Calculated properties

AlGa2Sb3 (Imm2), at 8 GPa / HSE06@PBE / theoretical minimum direct energy gap: 1.833 eV
RuCo (R-3m) / PW91 (remark: not the ground state; doubtful) / net magnetization: 0.44 μ_B/atom
F8MnNi3 (P2/m), -1.6% equibiaxial strain in (001) / PET-OMat-S (machine-learned potential) / V/N: 11.9 Å^3/atom
monoclinic potassium hexabromostannate, -1% equibiaxial strain in (001) / r2SCAN / V/N: 33.3 Å^3/atom
CoCs3Ge4 (Pmmn) / PBE / formation energy from the elements: -0.06 eV/atom
O6Pb2SnZr (P4mm) / mBJ / conduction-band effective mass: 0.40 m₀
MnSiN2 (manganese silicon nitride) (Pna2_1), +0.5% equibiaxial strain in (010) / PBEsol / reciprocal of the direction-averaged inverse hole effective mass: 1.223 m₀ / largest local magnetic moment (spin contribution): 3.916 μ_B / strain energy per atom: 0.514 meV/atom / mean in-plane stress (negative in compression): 1.737 GPa
As2CCa3Ti (P-6m2) / SevenNet-l3i5 (machine-learned potential) (remark: doubtful: it relaxed to a cell whose proportions differ from the given one's by over 8%) / shear modulus (VRH average): 13.77 GPa / E_VRH: 38.57 GPa / elastic stiffness c11: 76.04 GPa / elastic stiffness c12: 67.88 GPa / elastic stiffness c13: 45.20 GPa / elastic stiffness c33: 115.2 GPa
PbSeTeZn (P3m1) / PBE / theoretical minimum direct energy gap: 1.145 eV
NbSe8TaW2 (P-6m2), -0.5% [11-20] uniaxial strain / GFN1-xTB (tight binding) / D(E) averaged from about 0.4 eV below to about 0.4 eV above EF: 0.525 states/eV per atom / strain energy per atom: 0.169 meV/atom / σ_uniaxial (tensile > 0): -0.620 GPa
O4SiW (I-4m2) / HSE06@PBE / theoretical band-gap energy: 2.30 eV
BaGe3O9Sn (P-6c2), at a pressure of 8 GPa / WC / conduction-band effective mass: 0.42 m₀